Relaxed structures from a DFT study of an ordered monolayer of the silanetriol C11H26O3Si (O-H* + R-Si(OH)3 → O-Si(OH)2R* + H2O, R = undecyl) on 4H-SiC(0001), with one OH on each top Si atom

They can include metastable forms, forms that only their symmetry keeps from distorting, and reference structures, such as a clean host or a free molecule. Many lattices were held, and may come from another functional. Learned potentials proposed many of the starting structures, and made any amorphous part.

A slab (50 C, 62 H, 11 O and 30 Si atoms), relaxed in rev-vdW-DF2 with the first 21 atoms held:
153
Lattice="-7.9889 -7.6873 0 2.663 -4.6124 0 0 0 48" pbc="T T F"
H -5.326 -9.224 1
H -2.663 -7.687 1
H -5.326 -6.15 1
H 0 -6.149 1
H -2.663 -4.612 1
H 0 -3.075 1
H 0 0 1
C -5.326 -9.225 2.098
C -2.663 -7.687 2.098
C -5.326 -6.15 2.098
C 0 -6.15 2.098
C -2.663 -4.612 2.098
C 0 -3.075 2.098
C 0 0 2.098
Si -4.438 -10.762 2.729
Si -4.438 -7.687 2.729
Si -1.775 -6.15 2.729
Si -4.438 -4.612 2.729
Si 0.888 -4.612 2.729
Si -1.775 -3.075 2.729
Si 0.888 -1.538 2.729
C -4.438 -10.761 4.626
C -4.439 -7.689 4.623
C -1.776 -6.15 4.623
C -4.438 -4.613 4.626
C 0.89 -4.612 4.624
C -1.775 -3.074 4.626
C 0.887 -1.537 4.626
Si -5.328 -9.224 5.262
Si -7.987 -7.685 5.263
Si -2.664 -7.687 5.256
Si -5.326 -6.153 5.258
Si 0 -6.147 5.257
Si -2.662 -4.613 5.26
Si 0.001 -3.077 5.26
C -2.664 -7.687 7.144
C -5.325 -6.155 7.149
C 0 -6.145 7.146
C 0.001 -3.079 7.15
C -5.329 -9.224 7.156
C -7.986 -7.685 7.157
C -2.663 -4.612 7.153
Si -3.548 -9.231 7.78
Si -6.212 -7.686 7.806
Si -0.888 -7.681 7.779
Si -3.552 -6.151 7.79
Si -0.889 -4.61 7.8
Si 1.772 -3.074 7.801
Si -0.886 -1.541 7.781
C -3.543 -9.235 9.665
C -6.209 -7.684 9.727
C -0.888 -7.672 9.674
C -3.55 -6.151 9.694
C -0.893 -4.607 9.714
C 1.772 -3.073 9.707
C -0.885 -1.544 9.663
Si -5.308 -9.231 10.316
Si -2.658 -7.695 10.264
Si -5.318 -6.142 10.341
Si 0.013 -6.143 10.302
Si -2.673 -4.599 10.299
Si -0.007 -3.065 10.341
Si -0.007 -0.011 10.292
O 0.213 -6.163 11.936
O -5.083 -9.283 11.953
O -2.605 -7.837 11.95
O -5.29 -6.075 11.981
O -2.744 -4.54 11.963
O -0.013 -3.011 11.979
O -0.073 -0.121 11.967
H -3.316 -8.479 12.217
H 1.816 -5.315 12.212
H -3.56 -4.069 12.261
H -5.582 -8.744 12.645
H -0.324 -5.679 12.649
H -6.963 -7.743 13.325
H -5.922 -10.999 13.381
H -3.079 -6.84 13.397
H -1.775 -4.789 13.531
Si -5.245 -6.326 13.625
Si -0.122 -3.276 13.608
O -6.09 -7.766 13.801
O -0.831 -4.785 13.823
O -3.684 -6.488 14.091
O 1.438 -3.366 14.131
H -4.232 -9.221 14.225
H -2.135 -2.191 14.499
H -0.786 -1.051 14.537
C -3.334 -9.636 14.703
C -1.053 -2.109 14.698
H -2.624 -8.796 14.816
H -4.387 -11.051 15.982
C -3.763 -10.146 16.098
H -5.376 -8.726 16.16
C -0.754 -2.487 16.166
H -0.747 -5.892 16.3
H -1.066 -3.532 16.348
H 0.337 -2.455 16.334
H -5.542 -5.833 16.692
C -4.578 -9.082 16.839
H -3.941 -8.199 17.049
H 1.522 -5.139 16.995
C -0.303 -6.272 17.238
C -1.439 -1.577 17.186
H -0.618 -7.332 17.326
H -2.816 -5.055 17.629
H -5.804 -10.503 17.903
H -6.892 -8.221 17.997
C -5.224 -9.584 18.129
H -1.048 -1.83 18.189
C -0.843 -5.478 18.428
H -0.467 -4.437 18.365
C -2.363 -5.448 18.562
H -2.75 -6.479 18.675
C -6.162 -8.553 18.759
H -4.45 -9.89 18.857
H -5.591 -7.644 19.033
H -2.148 -8.776 19.062
H -0.409 -5.89 19.361
H -2.421 -3.566 19.619
H 0.527 -2.315 19.688
C -2.805 -4.597 19.752
H 2.089 -4.619 19.762
C -6.917 -9.081 19.978
C -4.314 -4.545 19.976
H -4.701 -5.572 20.126
H -4.062 -7.901 20.535
C 0.079 -0.391 20.568
H -2.316 -4.981 20.67
H -6.199 -9.398 20.758
H -1.676 -7.255 21.001
H -7.362 -7.197 20.957
C -2.04 -8.287 21.171
H -1.303 -1.89 21.278
C -3.542 -8.254 21.443
H 0.195 -4.263 21.389
H -3.9 -9.287 21.617
C -0.792 -0.989 21.673
H -4.174 -4.036 22.075
C 0.821 -4.636 22.223
H -3.581 -6.332 22.472
H -0.149 -1.349 22.499
C -3.923 -7.369 22.628
H 1.323 -3.743 22.645
H -5.014 -7.342 22.781
H -0.575 -6.157 22.859
H -1.784 -3.928 23.003
C -0.082 -5.264 23.286
H -3.459 -7.732 23.561
C -1.142 -4.3 23.818
H 0.541 -5.634 24.122
H -0.676 -3.421 24.293
H -1.793 -4.782 24.565
